one Fe atom on a perfect GaSe monolayer without a substrate, at the lowest-energy site by r²SCAN+rVV10 → atom–sheet distance, measured from the sheet's mid-plane 0.00 angstrom, electrons lost by Fe according to Bader charge analysis 0.06 e, m_Hirshfeld(Fe) 1.98 Bohr magnetons, total spin moment M_tot 2 Bohr magnetons, distance of closest approach between Fe and Ga atoms 2.43 angstrom
polar orthorhombic (space group No. 29) Hf0.5Zr0.5O2 co-substituted with Y (6.25% of cation sites) and Ti (3.12% of cation sites) plus compensating O-site vacancies (1.56% of O sites), relaxed lattice parameters and positions (zero stress), one Zr15Hf14Y2TiO63 SQS, no configurational averaging by DFT-r2SCAN (remark: not checked against measurements) → bulk modulus (Voigt–Reuss–Hill average) 202 GPa, G_H 100 GPa